| crystal | system | functional | remark | E_TS(covered) − E_TS(clean), both relative to the gas phase [eV] |
|---|---|---|---|---|
| reaction Ni(acac)2* → Ni(CH3C(O)CC(CH3)O)(acac)* + H* on Al/Ni-terminated NiAl(110) precovered with 4.9 C2H5 per nm² | 1.64 nm² cell, acac: acetylacetonate | rev-vdW-DF2 | this method missed its lab check on clean surfaces' barriers; it binds differently on the clean surface | 1.34 |
| conversion of Ru(acac)2(CO)2* to co-adsorbed Ru(CH3C(O)CHC(CH2)O)(acac)(CO)2* and H* on Ru(10-15) covered beforehand with 5.9 NH per nm² | 1.69 nm² cell, acac: acetylacetonate | rev-vdW-DF2 | this method missed its lab check on clean surfaces' barriers; the search may have missed a lower arrangement of the layer; it binds differently on the clean surface | 1.63 |